First-principles data

Formula & Space group & System & Theory & Result \\
\hline
Pb4C3Ge & Amm2 & - & LAK & average DOS within approximately ±0.2 eV of the Fermi level 0.159 states/eV per atom \\
ScNbS$_{4}$ & P-6m2 & - & r2SCAN+rVV10 & average DOS within approximately ±0.2 eV of the Fermi level 0.596 states/eV per atom \\
InTaSe$_{4}$ & P2/m & - & PBE & average DOS within approximately ±0.2 eV of the Fermi level 0.231 states/eV per atom \\
MnTe & - & atomically thin sheet, on the lattice of CuTe & LDA (VWN) & average DOS within approximately ±0.2 eV of the Fermi level 0.862 states/eV per atom; spin polarisation of the electronic states near the Fermi level 54.05 %; largest local spin magnetic moment μ$_{spin}$ 1.504 Bohr magnetons \\